optB88-vdW//rev-vdW-DF2 gives the reaction CH3C(O)CHCCH2* → CH3CO* + CH2CCH* on Si-terminated IrSi(011) (axes b < a < c) (remark: not checked against measurements) a reaction energy (each species adsorbed separately) of 0.52 eV.
PBE0-D3(BJ)/SMD//B3LYP-D4 gives the aqueous oxidation of the Si-Si bond of SiH2(SiH3)-SiH3 (a cluster model of silicon) by H2O2 with H3O⁺ (3 further explicit waters, etchant at 1 mol/L, its parts already together, one-step oxidation) (remark: this method missed its lab check) a Gibbs energy of the reactant complex relative to the separated reactants (25 °C) of 21.5 kJ/mol, a Gibbs energy of the transition state relative to the separated reactants (2 Si-O bonds form, Si-Si breaks, O-O breaks and 2 H transfers, 25 °C) of 118.0 kJ/mol and a Gibbs energy of the product complex relative to the separated reactants (25 °C) of -450.3 kJ/mol.
transition-state theory on r²SCAN+rVV10 gives the etch step *RhCl2 + *Cl → RhCl3(g) (the Rh is an adatom, and takes Cl from the terrace) on Rh(111) with a terrace Cl density of 6.0 per nm² (0.99 nm² cell) (remark: not checked against measurements; another form of the site takes a further ligand with no barrier; its electronic state is in doubt; r2SCAN+rVV10's magnetism here may be an artefact; the products lie above the transition state) a log10 of the rate constant of crossing the barrier in s⁻¹ (25 °C) of 8.4, a log10 of the rate constant of crossing the barrier in s⁻¹ (250 °C) of 10.1 and a log10 of the rate constant of crossing the barrier in s⁻¹ (600 °C) of 11.0.
r²SCAN+rVV10 gives monoclinic HfO2, space group P21/c, with Te substituted on 12.5% of the cation sublattice (stress-free, one quasi-random Hf28Te4O64 cell) a mean Born effective charge of Te of 5.53 e, a mean Born effective charge of Hf of 5.21 e and a mean Born effective charge of O of -2.62 e.